Sm3Si6N11 in P4bm by r2SCAN -> ΔHf -1.53 eV/atom
Ca5Al5Bi in P-6m2, No. 187 by r2SCAN -> ΔHf -0.48 eV/atom
Ga2AlAsTe3 in Cm, No. 8 by HSE06 -> ΔHf -0.46 eV/atom
BiGa7Al24N32 in Cm, No. 8 by r²SCANh -> ΔHf -1.32 eV/atom
Ba2AuBi in Fm-3m, No. 225 by r2SCAN -> ΔHf -1.04 eV/atom
fcc Ag, spin-restricted by r2SCAN -> ΔHf 0.00 eV/atom
AlSbI6 in P21/m, No. 11 by r²SCAN+rVV10 -> ΔHf -0.48 eV/atom
CuAlP2S6 in P21/c, No. 14 by r²SCAN+D4 -> ΔHf -0.55 eV/atom
Li3ScI6 in C2, No. 5 by r²SCAN+rVV10 -> ΔHf -1.39 eV/atom
NbBO4 in I41/amd, No. 141 by PBEsol -> ΔHf -2.67 eV/atom
Tl2S3 in P61, No. 169 by r2SCAN -> ΔHf -0.15 eV/atom
RhPS in P213 by r2SCAN -> ΔHf -0.85 eV/atom